r2SCAN+U run on A-site-ordered perovskite CaCu3Mn4O12 finished: magnetization M = 0.45 μB/atom
r2SCAN meta-GGA run on NaScTi2O6 (R3, rhombohedral) finished: magnetization M = 0.00 μB/atom